Relaxed structures from a DFT study of an ordered alloy with Mn on 1 of 16 Cu sites in Cu (Fm-3m); neutral Cu15Mn cell of symmetry Im-3m, in tension along [110]

They can include metastable forms, forms that only their symmetry keeps from distorting, and reference structures, such as a clean host or a free molecule. Many lattices were held, and may come from another functional.

The crystal with its guest (Cu15Mn, net moment 4.3 μB), relaxed in r2SCAN with the lattice free:
{"group": "Im-3m", "cell": {"a": 7.194}, "sites": [["Cu", "6b", 0, 0, 0.5], ["Cu", "24h", 0, 0.2519, 0.2519], ["Mn", "2a", 0, 0, 0]]}

The crystal with its guest (Cu15Mn, net moment 4.3 μB), relaxed in r2SCAN with its tensile strain held at 1% and its other strains free:
{"group": "Fmmm", "cell": {"a": 7.133, "b": 10.19, "c": 10.276}, "sites": [["Cu", "4b", 0, 0, 0.5], ["Cu", "8c", 0, 0.25, 0.25], ["Cu", "8h", 0, 0.2482, 0.5], ["Cu", "8i", 0, 0, 0.2516], ["Cu", "32p", 0.248, 0.126, 0.3739], ["Mn", "4a", 0, 0, 0]]}

The crystal with its guest (Cu15Mn, net moment 4.3 μB), relaxed in r2SCAN with its tensile strain held at 2.5% and its other strains free:
{"group": "Fmmm", "cell": {"a": 7.04, "b": 10.216, "c": 10.428}, "sites": [["Cu", "4b", 0, 0, 0.5], ["Cu", "8c", 0, 0.25, 0.25], ["Cu", "8h", 0, 0.2484, 0.5], ["Cu", "8i", 0, 0, 0.2511], ["Cu", "32p", 0.2478, 0.1261, 0.3738], ["Mn", "4a", 0, 0, 0]]}

The crystal with its guest (Cu15Mn, net moment 4.3 μB), relaxed in r2SCAN with its tensile strain held at 5% and its other strains free:
{"group": "Fmmm", "cell": {"a": 6.871, "b": 10.272, "c": 10.683}, "sites": [["Cu", "4b", 0, 0, 0.5], ["Cu", "8c", 0, 0.25, 0.25], ["Cu", "8h", 0, 0.2488, 0.5], ["Cu", "8i", 0, 0, 0.2501], ["Cu", "32p", 0.2472, 0.1262, 0.3735], ["Mn", "4a", 0, 0, 0]]}

The crystal with its guest (Cu15Mn, net moment 4.3 μB), relaxed in r2SCAN with its tensile strain held at 6.25% and its other strains free:
{"group": "Fmmm", "cell": {"a": 6.774, "b": 10.311, "c": 10.81}, "sites": [["Cu", "4b", 0, 0, 0.5], ["Cu", "8c", 0, 0.25, 0.25], ["Cu", "8h", 0, 0.2491, 0.5], ["Cu", "8i", 0, 0, 0.2495], ["Cu", "32p", 0.2468, 0.1262, 0.3734], ["Mn", "4a", 0, 0, 0]]}

The crystal with its guest (Cu15Mn, net moment 4.4 μB), relaxed in r2SCAN with its tensile strain held at 10% and its other strains free:
{"group": "Fmmm", "cell": {"a": 6.421, "b": 10.503, "c": 11.191}, "sites": [["Cu", "4b", 0, 0, 0.5], ["Cu", "8c", 0, 0.25, 0.25], ["Cu", "8h", 0, 0.2495, 0], ["Cu", "8i", 0, 0, 0.2476], ["Cu", "32p", 0.2452, 0.1264, 0.3732], ["Mn", "4a", 0, 0, 0]]}

The crystal with its guest (Cu15Mn, net moment 4.3 μB), relaxed in r2SCAN with its tensile strain held at 6.88% and its other strains free:
{"group": "Fmmm", "cell": {"a": 6.722, "b": 10.334, "c": 10.874}, "sites": [["Cu", "4b", 0, 0, 0.5], ["Cu", "8c", 0, 0.25, 0.25], ["Cu", "8h", 0, 0.2493, 0.5], ["Cu", "8i", 0, 0, 0.2491], ["Cu", "32p", 0.2466, 0.1262, 0.3734], ["Mn", "4a", 0, 0, 0]]}

The crystal with its guest (Cu15Mn, net moment 4.4 μB), relaxed in r2SCAN with its tensile strain held at 8.75% and its other strains free:
{"group": "Fmmm", "cell": {"a": 6.559, "b": 10.414, "c": 11.064}, "sites": [["Cu", "4b", 0, 0, 0.5], ["Cu", "8c", 0, 0.25, 0.25], ["Cu", "8h", 0, 0.2498, 0.5], ["Cu", "8i", 0, 0, 0.2482], ["Cu", "32p", 0.2459, 0.1263, 0.3732], ["Mn", "4a", 0, 0, 0]]}

The crystal with its guest (Cu15Mn, net moment 4.4 μB), relaxed in r2SCAN with its tensile strain held at 8.12% and its other strains free:
{"group": "Fmmm", "cell": {"a": 6.618, "b": 10.383, "c": 11.0}, "sites": [["Cu", "4b", 0, 0, 0.5], ["Cu", "8c", 0, 0.25, 0.25], ["Cu", "8h", 0, 0.2497, 0.5], ["Cu", "8i", 0, 0, 0.2485], ["Cu", "32p", 0.246, 0.1263, 0.3732], ["Mn", "4a", 0, 0, 0]]}

The crystal with its guest (Cu15Mn, net moment 4.3 μB), relaxed in r2SCAN with its tensile strain held at 7.5% and its other strains free:
{"group": "Fmmm", "cell": {"a": 6.672, "b": 10.356, "c": 10.937}, "sites": [["Cu", "4b", 0, 0, 0.5], ["Cu", "8c", 0, 0.25, 0.25], ["Cu", "8h", 0, 0.2494, 0.5], ["Cu", "8i", 0, 0, 0.249], ["Cu", "32p", 0.2465, 0.1263, 0.3733], ["Mn", "4a", 0, 0, 0]]}

The crystal with its guest (Cu15Mn, net moment 3.9 μB), relaxed in PBEsol with the lattice free:
{"group": "Im-3m", "cell": {"a": 7.157}, "sites": [["Cu", "6b", 0, 0, 0.5], ["Cu", "24h", 0, 0.251, 0.251], ["Mn", "2a", 0, 0, 0]]}

The crystal with its guest (Cu15Mn, net moment 4 μB), relaxed in PBEsol with its tensile strain held at 1% and its other strains free:
{"group": "Fmmm", "cell": {"a": 7.098, "b": 10.136, "c": 10.222}, "sites": [["Cu", "4a", 0, 0, 0], ["Cu", "8c", 0, 0.25, 0.25], ["Cu", "8h", 0, 0.2491, 0], ["Cu", "8i", 0, 0, 0.2492], ["Cu", "32p", 0.2489, 0.1255, 0.1255], ["Mn", "4b", 0, 0, 0.5]]}

The crystal with its guest (Cu15Mn, net moment 4 μB), relaxed in PBEsol with its tensile strain held at 2.5% and its other strains free:
{"group": "Fmmm", "cell": {"a": 7.009, "b": 10.157, "c": 10.374}, "sites": [["Cu", "4a", 0, 0, 0], ["Cu", "8c", 0, 0.25, 0.25], ["Cu", "8h", 0, 0.2492, 0], ["Cu", "8i", 0, 0, 0.2496], ["Cu", "32p", 0.2488, 0.1256, 0.1256], ["Mn", "4b", 0, 0, 0.5]]}

The crystal with its guest (Cu15Mn, net moment 4 μB), relaxed in PBEsol with its tensile strain held at 5% and its other strains free:
{"group": "Fmmm", "cell": {"a": 6.846, "b": 10.203, "c": 10.627}, "sites": [["Cu", "4a", 0, 0, 0], ["Cu", "8c", 0, 0.25, 0.25], ["Cu", "8h", 0, 0.2496, 0], ["Cu", "8i", 0, 0, 0.2504], ["Cu", "32p", 0.2484, 0.1257, 0.1258], ["Mn", "4b", 0, 0, 0.5]]}

The crystal with its guest (Cu15Mn, net moment 4 μB), relaxed in PBEsol with its tensile strain held at 6.25% and its other strains free:
{"group": "Fmmm", "cell": {"a": 6.755, "b": 10.236, "c": 10.754}, "sites": [["Cu", "4a", 0, 0, 0], ["Cu", "8c", 0, 0.25, 0.25], ["Cu", "8h", 0, 0.2498, 0], ["Cu", "8i", 0, 0, 0.2508], ["Cu", "32p", 0.2481, 0.1257, 0.1259], ["Mn", "4b", 0, 0, 0.5]]}

The crystal with its guest (Cu15Mn, net moment 4 μB), relaxed in PBEsol with its tensile strain held at 10% and its other strains free:
{"group": "Fmmm", "cell": {"a": 6.433, "b": 10.388, "c": 11.133}, "sites": [["Cu", "4a", 0, 0, 0], ["Cu", "8c", 0, 0.25, 0.25], ["Cu", "8h", 0, 0.2493, 0.5], ["Cu", "8i", 0, 0, 0.2521], ["Cu", "32p", 0.2469, 0.1258, 0.1261], ["Mn", "4b", 0, 0, 0.5]]}

The crystal with its guest (Cu15Mn, net moment 4 μB), relaxed in PBEsol with its tensile strain held at 8.75% and its other strains free:
{"group": "Fmmm", "cell": {"a": 6.554, "b": 10.321, "c": 11.007}, "sites": [["Cu", "4a", 0, 0, 0], ["Cu", "8c", 0, 0.25, 0.25], ["Cu", "8h", 0, 0.2497, 0.5], ["Cu", "8i", 0, 0, 0.2517], ["Cu", "32p", 0.2474, 0.1258, 0.126], ["Mn", "4b", 0, 0, 0.5]]}

The crystal with its guest (Cu15Mn, net moment 4 μB), relaxed in PBEsol with its tensile strain held at 8.12% and its other strains free:
{"group": "Fmmm", "cell": {"a": 6.61, "b": 10.295, "c": 10.943}, "sites": [["Cu", "4a", 0, 0, 0], ["Cu", "8c", 0, 0.25, 0.25], ["Cu", "8h", 0, 0.2498, 0.5], ["Cu", "8i", 0, 0, 0.2515], ["Cu", "32p", 0.2476, 0.1257, 0.126], ["Mn", "4b", 0, 0, 0.5]]}

The crystal with its guest (Cu15Mn, net moment 4 μB), relaxed in PBEsol with its tensile strain held at 7.5% and its other strains free:
{"group": "Fmmm", "cell": {"a": 6.66, "b": 10.274, "c": 10.88}, "sites": [["Cu", "4a", 0, 0, 0], ["Cu", "8c", 0, 0.25, 0.25], ["Cu", "8h", 0, 0.2499, 0.5], ["Cu", "8i", 0, 0, 0.2513], ["Cu", "32p", 0.2477, 0.1257, 0.126], ["Mn", "4b", 0, 0, 0.5]]}

The crystal with its guest (Cu15Mn, net moment 4.2 μB), relaxed in RPBE with the lattice free:
{"group": "Im-3m", "cell": {"a": 7.382}, "sites": [["Cu", "6b", 0, 0, 0.5], ["Cu", "24h", 0, 0.2512, 0.2512], ["Mn", "2a", 0, 0, 0]]}

The crystal with its guest (Cu15Mn, net moment 4.2 μB), relaxed in RPBE with its tensile strain held at 1% and its other strains free:
{"group": "Fmmm", "cell": {"a": 7.324, "b": 10.454, "c": 10.544}, "sites": [["Cu", "4b", 0, 0, 0.5], ["Cu", "8c", 0, 0.25, 0.25], ["Cu", "8h", 0, 0.2489, 0.5], ["Cu", "8i", 0, 0, 0.2509], ["Cu", "32p", 0.2488, 0.1256, 0.3744], ["Mn", "4a", 0, 0, 0]]}

The crystal with its guest (Cu15Mn, net moment 4.2 μB), relaxed in RPBE with its tensile strain held at 2.5% and its other strains free:
{"group": "Fmmm", "cell": {"a": 7.235, "b": 10.475, "c": 10.7}, "sites": [["Cu", "4b", 0, 0, 0.5], ["Cu", "8c", 0, 0.25, 0.25], ["Cu", "8h", 0, 0.2491, 0.5], ["Cu", "8i", 0, 0, 0.2505], ["Cu", "32p", 0.2486, 0.1256, 0.3743], ["Mn", "4a", 0, 0, 0]]}

The crystal with its guest (Cu15Mn, net moment 4.2 μB), relaxed in RPBE with its tensile strain held at 5% and its other strains free:
{"group": "Fmmm", "cell": {"a": 7.074, "b": 10.52, "c": 10.961}, "sites": [["Cu", "4b", 0, 0, 0.5], ["Cu", "8c", 0, 0.25, 0.25], ["Cu", "8h", 0, 0.2494, 0.5], ["Cu", "8i", 0, 0, 0.2496], ["Cu", "32p", 0.2482, 0.1257, 0.3741], ["Mn", "4a", 0, 0, 0]]}

The crystal with its guest (Cu15Mn, net moment 4.2 μB), relaxed in RPBE with its tensile strain held at 10% and its other strains free:
{"group": "Fmmm", "cell": {"a": 6.658, "b": 10.697, "c": 11.483}, "sites": [["Cu", "4b", 0, 0, 0.5], ["Cu", "8c", 0, 0.25, 0.25], ["Cu", "8h", 0, 0.2493, 0], ["Cu", "8i", 0, 0, 0.2476], ["Cu", "32p", 0.2465, 0.1259, 0.3738], ["Mn", "4a", 0, 0, 0]]}

The crystal with its guest (Cu15Mn, net moment 4.2 μB), relaxed in RPBE with its tensile strain held at 6.25% and its other strains free:
{"group": "Fmmm", "cell": {"a": 6.981, "b": 10.552, "c": 11.092}, "sites": [["Cu", "4b", 0, 0, 0.5], ["Cu", "8c", 0, 0.25, 0.25], ["Cu", "8h", 0, 0.2497, 0.5], ["Cu", "8i", 0, 0, 0.2491], ["Cu", "32p", 0.2478, 0.1258, 0.374], ["Mn", "4a", 0, 0, 0]]}

The crystal with its guest (Cu15Mn, net moment 4.2 μB), relaxed in RPBE with its tensile strain held at 8.75% and its other strains free:
{"group": "Fmmm", "cell": {"a": 6.779, "b": 10.633, "c": 11.353}, "sites": [["Cu", "4b", 0, 0, 0.5], ["Cu", "8c", 0, 0.25, 0.25], ["Cu", "8h", 0, 0.2497, 0], ["Cu", "8i", 0, 0, 0.248], ["Cu", "32p", 0.2469, 0.1258, 0.3738], ["Mn", "4a", 0, 0, 0]]}

The crystal with its guest (Cu15Mn, net moment 4.2 μB), relaxed in RPBE with its tensile strain held at 7.5% and its other strains free:
{"group": "Fmmm", "cell": {"a": 6.882, "b": 10.589, "c": 11.222}, "sites": [["Cu", "4b", 0, 0, 0.5], ["Cu", "8c", 0, 0.25, 0.25], ["Cu", "8h", 0, 0.25, 0.5], ["Cu", "8i", 0, 0, 0.2485], ["Cu", "32p", 0.2473, 0.1258, 0.3739], ["Mn", "4a", 0, 0, 0]]}
